Calculated properties

Calculations on Ti₂TaRh₆Pt₃ (Pmm2, orthorhombic) with DFT-LDA yield an E_f of -0.76 eV/atom.

Calculations on CdMgAuSn (F-43m) with SCAN yield an E_f of -0.11 eV/atom.

With PBE+U, we obtain for Li₃TiFe₄O₈ (P1̄, triclinic) an E_f of -2.13 eV/atom.

With r2SCAN meta-GGA, we obtain for W2Mo2S3Te5 (Pm) (remark: doubtful: it includes the strain energy of another functional's geometry) an E_f of -0.43 eV/atom.

With PBE+U, we obtain for Sr₄Co₆SeO₁₆ (Fmm2, orthorhombic) an E_f of -1.93 eV/atom.

Calculations on rock-salt YN (Fm3̄m, cubic) with DFT (PBEsol) yield an E_f of -1.89 eV/atom. When YN (Fm-3m) is measured, the formation enthalpy is -1.55 eV/atom (fcc, 298 K).

With DFT (PBE), we obtain for In₄Ga₂P₃Sb₃ (P3m1, trigonal) an E_f of -0.18 eV/atom.

Calculations on TaNbC2 (Pmm2) with DFT (PBEsol) yield an E_f of -0.23 eV/atom.

With DFT (PBE), we obtain for cubic PbZrO3 (Pm-3m) an E_f of -2.46 eV/atom.

Calculations on Hf₂Ta₃N₅ (R3̄m, rhombohedral) with PET-OMat-S (machine-learned potential) yield an E_f of -1.27 eV/atom.

Calculations on a 2D form of BiSbBr₆ with PBE+D3(BJ) yield an E_f of -0.85 eV/atom.

With PET-OMat-S (machine-learned potential), we obtain for GeSi₅C₅Sn (P3, trigonal) an E_f of 0.10 eV/atom.

With TPSS, we obtain for PbSi₄Ge₅ (R3m, rhombohedral) (remark: doubtful: it includes the strain energy of another functional's geometry) an E_f of 0.16 eV/atom.

With DFT (PBE), we obtain for PbCdTe2 (R3m) an E_f of -0.33 eV/atom.

Calculations on Sr₂AlNbO₆ (P4/mmm, tetragonal) with DFT (PBEsol) yield an E_f of -3.07 eV/atom.

Calculations on TiTaO₄ (Pmn2₁, orthorhombic) with DFT-LDA (remark: doubtful: it includes the strain energy of another functional's geometry) yield an E_f of -3.20 eV/atom.

With DFT (PBE), we obtain for Cs₂MoNaF₆ (Fm3̄m, cubic) an E_f of -2.64 eV/atom.

With r2SCAN meta-GGA, we obtain for CaPbO2 (Pmma) (remark: doubtful: it includes the strain energy of another functional's geometry) an E_f of -2.16 eV/atom.

With DFT-LDA, we obtain for ordered MnSe₀.₂₅Te₀.₇₅ (P4mm, tetragonal) (remark: not the ground state; doubtful: it includes the strain energy of another functional's geometry) an E_f of -0.05 eV/atom.

With DFT (PBE), we obtain for LiAgCu (Imma) an E_f of -0.06 eV/atom.

Calculations on HfZrSi₂O₈ (Pmm2, orthorhombic) with DFT (PBEsol) yield an E_f of -2.77 eV/atom.

Calculations on VSnS4 (Cmmm) with SCAN (remark: doubtful: it includes the strain energy of another functional's geometry) yield an E_f of -0.57 eV/atom.

Calculations on PbB2CGe (Ima2) with DFT (PBE) (remark: doubtful: it includes the strain energy of another functional's geometry) yield an E_f of 0.64 eV/atom.

With DFT (PBE), we obtain for Ti₃Co₃Ge₂Si (P6̄, hexagonal) an E_f of -0.66 eV/atom.

With DFT (PBE), we obtain for SrPbTi₂O₆ (I4mm, tetragonal) an E_f of -2.74 eV/atom.

With rSCAN, we obtain for Zn5S3Se2 (R3m) (remark: doubtful: it includes the strain energy of another functional's geometry) an E_f of -0.91 eV/atom.

Calculations on NdNiAl₄ (Cmcm, orthorhombic) with DFT (PBE) yield an E_f of -0.55 eV/atom.

Calculations on GePbCSn (R3m) with PET-OMAD-S (machine-learned potential) (remark: doubtful: it includes the strain energy of another functional's geometry) yield an E_f of 0.83 eV/atom.

Calculations on ordered In₀.₈Ga₀.₂P (Imm2, orthorhombic) with DFT (PBEsol) yield an E_f of -0.23 eV/atom.

With vdW-DF-C09, we obtain for Ba₂SnPbO₆ (P4/mmm, tetragonal) an E_f of -2.19 eV/atom.

With DFT-LDA, we obtain for Sn₂SbBr (P6̄m2, hexagonal) (remark: doubtful: it includes the strain energy of another functional's geometry) an E_f of -0.32 eV/atom.

With optB88-vdW, we obtain for MgY4ScRh2 (R-3m) (remark: doubtful: it includes the strain energy of another functional's geometry) an E_f of -0.33 eV/atom.